crystal	space group	case	theory	remark	result
β-Si3N4(0001) with 6.0 OH and 6.0 NH per nm²	-	reaction O-H* + hexyne → O-(hexyne·H)* (hexyne = 3-hexyne), 1.50 nm² cell	r2SCAN+rVV10	the slab has a lower form	H-C distance at the transition state (a bond that the reaction forms) 1.17 Å; C-O distance at the transition state (a bond that the reaction forms) 2.39 Å; O-H distance at the transition state (a bond that the reaction breaks) 1.65 Å; lower bound on the transition state's imaginary frequency 737 cm-1; zero-point correction to the transition-state energy (relative to the separated reactants) -0.10 eV
P42/nmc tetragonal HfO2, Mg on 3.12% of cation sites, compensating O vacancies on 1.56% of O sites	-	coherent with the (111) plane of the polar phase at -3% biaxial strain, in its own most stable orientation, one SQS supercell (Hf31MgO63)	r2SCAN+rVV10	not checked against measurements; the tetragonal cell is distorted, and is tetragonal only on average	mean optical permittivity 4.54
WAl5	P6322	Al-site Cl, Al sublattice, 2d sites	r2SCAN + defect scattering theory	not checked against measurements; only the initial slope, as a whole at.% may add far less	residual resistivity in the dilute limit (averaged over directions) 56.9 μΩ cm per at.%; residual resistivity in the dilute limit (along a) 50.6 μΩ cm per at.%; residual resistivity in the dilute limit (along c) 69.4 μΩ cm per at.%
c-silicon	-	Ag substitutional complexed with H in an interstitial position, charge state -1, Cs symmetry	r2SCAN meta-GGA	-	bond length H-Si (at the defect, 64-site cell, one k-point) 1.533 Å; net spin moment 1 μB
Ni2Si (dinickel silicide)	Pnma	Ni-site Cl, Ni (4c), 1NN: Si, 2.29 Å	RPBE	not checked against measurements	formation energy relative to that of Cl's most stable site (extreme Ni-rich limit, where a native defect costs no energy) 2.43 eV; formation energy relative to that of Cl's most stable site (extreme Si-rich limit, where a native defect costs no energy) 0.03 eV; formation energy relative to that of Cl's most stable site (chemical potentials midway between their two extremes) 0.90 eV
bond-breaking step that turns adsorbed CH3 into adsorbed CH2 plus hydrogen adatom on Al/Sc-terminated Al3Sc(111)	-	-	rev-vdW-DF2	-	C-H distance in the transition state (breaking bond) 1.59 Å; magnitude of the transition state's imaginary frequency (rigid slab) 1202 cm-1; net Bader charge on the adsorbate in the transition state -1.44 e; zero-point correction to the forward barrier -0.17 eV
Ru(PhEt) adsorbed on Ru(0001)	-	PhEt: ethylbenzene	rev-vdW-DF2	this method missed its lab check	formation energy (against Ru(s), CH4(g) and H2(g)) 6.61 eV
Rh(PF3)4(ads) → Rh(PF3)3(ads) + PF3(ads) on RhSi(011) with Si termination, MnP structure type, axes b < a < c	-	-	rev-vdW-DF2	this method puts whole depositions too far uphill	reaction energy (each species adsorbed separately) -1.72 eV
bare m-HfO2(-111) surface	-	etch step CCl4(g) → CCl3 (near the surface, with no covalent bond to it) + Cl (on 1 Hf), where the CCl3 is held as a cation (CCl4 breaking its C-Cl bond), 1.31 nm^2 surface supercell	r2SCAN+rVV10	the saddle may be that of another motion	zero-point correction to the activation barrier (from the adsorbed state) -0.01 eV; zero-point correction to the transition-state energy (relative to the separated reactants) 0.02 eV
4L WS2 (AbA/BcB/AbA/BcB)	-	stacking read from the bottom up, capitals denote anions, perpendicular displacement field D/ε0, positive from bottom to top, ions clamped	r2SCAN+rVV10	not checked against measurements	out-of-plane electronic polarizability per area over ε0 (slope of the potential step against the field) 20.40 Å
InGaZnO4 with an amorphous structure	-	In atom (neighbours O at 2.15, 2.18, 2.18, 2.26 and 2.30 Å; H at 1.89 Å; nearest metal Ga at 3.02 Å; 1.89 Å from the defect) at interstitial H (charge -1; as H on metal; nearest metals In at 1.9 Å, In at 1.9 Å, Ga at 2.8 Å, Ga at 2.8 Å and Zn at 3.2 Å)	r2SCAN meta-GGA	not checked against measurements; a learned potential made the glass; usually not the lowest form at this charge; includes a lasting rearrangement of the glass; without the cell's charged background, about 0.2 eV higher per unit of positive charge; with the core hole its sign may differ	initial-state In 1s binding-energy shift (relative to its element's mean in the defect-free film) 0.22 eV; initial-state In 1s binding-energy shift (relative to the same atom without the defect) -0.17 eV
amorphous HfF4	-	reaction Hf* + 4 F* + SiCl4(g) → Hf vacancy + HfF3Cl(g) + SiFCl3(g) at a top Hf atom (originally bonded to 6 F), 1.39 nm² cell	ωB97M-V//r2SCAN+rVV10	r2SCAN+rVV10 missed its lab check on which materials etch; one site of one small amorphous model	overall reaction energy per atom removed 2.71 eV
amorphous In-Ga-Zn-O (In:Ga:Zn = 1:3:6)	-	Ga atom (bonded to 4 O; 3.39 Å from the defect) at interstitial H (charge -1; as H on metal; nearest metals Zn at 1.6 Å, Zn at 1.6 Å, In at 2.7 Å, Zn at 3.1 Å and Zn at 3.2 Å)	HSE06 on r2SCAN geometries	such values missed their lab check; a learned potential made the glass; usually not the lowest form at this charge; includes a lasting rearrangement of the glass	quadrupole coupling C_Q of ⁷¹Ga 9.1 MHz
MoS2 monolayer on a polar CuGaP2Se6 monolayer	-	2×2 overlayer on a 1×1 polar substrate strained to fit, Cu side up, substrate P↑ (toward MoS2)	optB86b-vdW	not checked against measurements	valence band maximum relative to the vacuum above -5.655 eV; conduction band minimum relative to the vacuum above -4.675 eV
dissociative electron attachment to gas-phase Mo(C2H4)(CO)2 producing Mo(C2H4)(CO)⁻ and CO	-	-	B2GP-PLYP-D3(BJ)//ωB97X-D3(BJ)	not checked against measurements; a ground state's spin is unsure	thermochemical threshold energy at 0 K 1.46 eV
gas-phase reaction AlH2Me → AlH2 + Me	-	-	a collision-limit estimate on PBE0-D3(BJ)	not checked against measurements	log10 of an upper bound on the high-pressure rate constant in s⁻¹ (200 °C) -18.8; log10 of an upper bound on the high-pressure rate constant in s⁻¹ (300 °C) -12.4; log10 of an upper bound on the high-pressure rate constant in s⁻¹ (400 °C) -7.9
gaseous NbH4⁻	-	triplet, anion of: niobium tetrahydride	B2GP-PLYP-D3(BJ)//ωB97X-D3(BJ)	the singlet is spin-contaminated, so the true gap is probably about twice this	electronic energy of the singlet relative to the triplet 0.38 eV
monoclinic zirconia	P21/c	Zr-site Ca, net spin moment: 1 μB for charge -1, 0 μB for charge -2	HISS + one-dimensional multiphonon theory with HSE06 coupling	one charge is never the lowest (negative U); the host also self-traps holes; from an extrapolated curve; near or past the s-wave limit, so it only shows fast capture; such values missed their lab check badly, and real capture can be far faster	direct multiphonon capture cross-section at 300 K (hole capture at charge -2) 2.7e-12 cm²
HfSi (hafnium monosilicide)	Pnma	Hf vacancy defect	RPBE + dilute-defect thermodynamics	not checked against measurements	effective formation energy at low temperature (stoichiometric crystal) 1.95 eV
H3PO4-assisted hydrolysis of the Si–N bond in the silicon nitride cluster model Si(NH2)3-NHSi(NH2)3 in aqueous solution	-	plus 3 explicit H2O, etchant conc. 1 M, proceeding associatively on a path other than the lowest found	r2SCAN-D4/SMD//B3LYP-D4	this method missed its lab check; ωB97M-V's Si-N barriers are far below those from measured etch rates	Gibbs energy barrier at 25 °C (largest rise from the reactants or any minimum reached first) 40.8 kJ/mol
α-quartz SiO2	P3221	As on Si's site, charge +1, atom: Si with 4 O at 1.60 to 1.68 Å, 3.1 Å from the defect	r2SCAN ΔSCF	such values missed their lab check; the frozen core may make Si's shifts 10 to 20% too large	core-level Si 2p binding-energy shift (relative to the perfect crystal) 1.20 eV; initial-state part of the Si 2p shift (relative to the perfect crystal) 1.26 eV; final-state (screening) part of the Si 2p shift (relative to the perfect crystal) -0.06 eV
vacuum-separated Hf0.5Zr0.5O2 (-111) slab containing 5 cation layers and constructed from the monoclinic structure (space group P21/c)	-	Hf and Zr ordered on alternate planes, bare slab biaxially strained by -1.5%	r2SCAN on r2SCAN+rVV10 geometries	not checked against measurements	surface energy (mean of both faces, relative to the equally strained crystal) 1.14 J/m²; energy relative to the bulk monoclinic (P21/c) phase without strain 333.1 meV per cation; energy of the equally strained crystal that it was cut from relative to the bulk monoclinic (P21/c) phase without strain 29.5 meV per cation; magnitude of the difference between its faces' vacuum levels 0.03 eV
the gas-phase reaction TeH(OH) → TeH + OH	-	-	a collision-limit estimate on ωB97M(2)//PBE0-D3(BJ)	not checked against measurements; spin-orbit coupling is treated only roughly	log10 of an upper bound on the high-pressure rate constant in s⁻¹ (200 °C) -11.5; log10 of an upper bound on the high-pressure rate constant in s⁻¹ (300 °C) -6.6; log10 of an upper bound on the high-pressure rate constant in s⁻¹ (400 °C) -3.2
gas-phase reaction Zr(nPr)(OMe)3 → Zr(OMe)3 + nPr	-	-	PBE0-D3(BJ)	not checked against measurements	bond dissociation enthalpy at 298 K 266.9 kJ/mol; reaction entropy at 298 K and 1 bar 193 J/(mol K)